At the r²SCAN level, the Ti-Ru-Ir compound Ti6Ru5Ir (No. 71) shows a single-crystal elastic constant C44 of 98.9 GPa, a single-crystal elastic constant C55 of 160 GPa and a single-crystal elastic constant C66 of 98.8 GPa.
At the r²SCAN level, the Mg-In compound Mg3In8 (No. 12) shows a single-crystal elastic constant C46 of -0.4 GPa.
At the r²SCAN level, V2O5 (Pbam) shows a single-crystal elastic constant C11 of 31.4 GPa, a single-crystal elastic constant C12 of 37.0 GPa, a single-crystal elastic constant C13 of 2.8 GPa, a single-crystal elastic constant C22 of 111 GPa, a single-crystal elastic constant C23 of 8.6 GPa and a single-crystal elastic constant C33 of 174 GPa.
According to r²SCAN, the Mn-Ti-Ga compound Mn2TiGa (No. 123) has a single-crystal elastic constant C11 of 194 GPa, a single-crystal elastic constant C12 of 82.2 GPa, a single-crystal elastic constant C13 of 76.9 GPa, a single-crystal elastic constant C33 of 133 GPa, a single-crystal elastic constant C44 of 101 GPa and a single-crystal elastic constant C66 of 102 GPa.
At the r²SCAN level, the Ru-Ir-Zn compound RuIr2Zn (No. 123) shows a single-crystal elastic constant C11 of 562 GPa, a single-crystal elastic constant C12 of 108 GPa, a single-crystal elastic constant C13 of 201 GPa, a single-crystal elastic constant C33 of 342 GPa, a single-crystal elastic constant C44 of 144 GPa and a single-crystal elastic constant C66 of 148 GPa.
At the r²SCAN level, metanatrolite (Na2Al2Si3O10) (C2) shows a single-crystal elastic constant C44 of 35.1 GPa, a single-crystal elastic constant C55 of 41.7 GPa, a single-crystal elastic constant C66 of 32.6 GPa, a single-crystal elastic constant C15 of -3.0 GPa, a single-crystal elastic constant C25 of 2.9 GPa and a single-crystal elastic constant C35 of 1.6 GPa.
According to r²SCAN, the Zr-Cu compound ZrCu (No. 11) has a single-crystal elastic constant C44 of 64.9 GPa, a single-crystal elastic constant C55 of 23.5 GPa, a single-crystal elastic constant C66 of 55.9 GPa, a single-crystal elastic constant C15 of -10.7 GPa, a single-crystal elastic constant C25 of -10.9 GPa and a single-crystal elastic constant C35 of 22.1 GPa.
According to r2SCAN+rVV10, C4H7N2O3PZn (No. 19) has a single-crystal elastic constant C11 of 30.4 GPa, a single-crystal elastic constant C12 of 19.6 GPa, a single-crystal elastic constant C13 of 14.1 GPa, a single-crystal elastic constant C22 of 52.5 GPa, a single-crystal elastic constant C23 of 11.4 GPa and a single-crystal elastic constant C33 of 22.8 GPa.